HSE06 ΔSCF on r2SCAN+rVV10 geometries run on α-cristobalite SiO2(101) with 4.9 single silanols per nm², C atom (in C13H17HfO; bonded to 3 H and C; one of 2 alike) of the adsorbed product of the step O-H* + Hf(MeCp)2Me(OMe) → O-Hf(MeCp)2(OMe)* + CH4, coverage 0.61 per nm² (remark: not checked against measurements; the product may have lower forms) finished: core-level C 1s binding-energy shift (relative to C bonded to 3 H and C in gaseous Hf(MeCp)2Me(OMe)) = -0.22 eV
r2SCAN ΔSCF on r2SCAN+rVV10 geometries run on clean monoclinic HfO2(001) surface, C atom (in C5HF6O2; bonded to H and 2 C) of reacted hexafluoroacetylacetone (enol) (split into C5HF6O2 (on Hf and O) and H (on O)), adsorption density 0.95 nm⁻² (remark: not checked against measurements; the surface is metastable, as it has a lower form; other products may be lower) finished: C 1s binding energy minus that of C attached to H and 2 C in gas-phase hexafluoroacetylacetone = -2.29 eV, initial-state part of the C 1s shift (relative to C bonded to H and 2 C in gaseous Hhfac) = -0.86 eV, final-state (screening) part of the C 1s shift (relative to C bonded to H and 2 C in gaseous Hhfac) = -1.43 eV